| compound | symmetry | case | method | remark | result | experiment |
|---|---|---|---|---|---|---|
| UOS | P4/nmm, #129 | (100) surface plane, slab thickness = 5.6 Å | SevenNet-l3i5 (machine-learned potential) | - | E$_{surf}$ 0.91 J/m^2 | - |
| BaAuSn | P$\bar{6}$m2, #187 | (11$\bar{2}$0) surface plane, slab thickness = 12.2 Å | DFT (r2SCAN) | - | D(E) averaged from about 0.2 eV below to about 0.2 eV above E$_{F}$ 0.747 states/eV per atom | - |
| CaMgAgGaSe4 | I-4 | - | optB88-vdW | doubtful: it includes the strain energy of another functional's geometry | heat of formation -1.00 eV/atom | - |
| MgMoN$_{2}$ | P6$_{3}$/mmc, #194 | - | hybrid DFT (HSE06) | - | calculated largest E$_{g}$ near the Fermi energy 1.217 eV; calculated electronic gap between occupied and empty levels 1.217 eV | - |
| CaLa2ZrO6 | R-3 | (10-10) surface, 3.4 Å film | DFT (r2SCAN) | - | EA 1.39 eV | - |
| TaRhNiCu | I-4m2 | (100) surface, 5.7 Å film | hybrid DFT (HSE06) | doubtful: it includes the strain energy of another functional's geometry | E$_{surf}$ 2.66 J/m^2 | - |
| Pd$_{5}$Al$_{6}$ | C2/m, #12 | (110) surface plane, slab thickness = 11.0 Å | hybrid DFT (HSE06) | - | calculated E$_{g}$ 0.00 eV | - |
| alpha-MoO3 | Pnma | Pd substituting for Mo, 12.5% Pd | rVV10 | doubtful: the cell isn't fully relaxed | calculated largest E$_{g}$ near the Fermi energy 0.260 eV; calculated electronic gap between occupied and empty levels 0.000 eV | undoped MoO3 (Pnma): optical gap = 3.05 eV |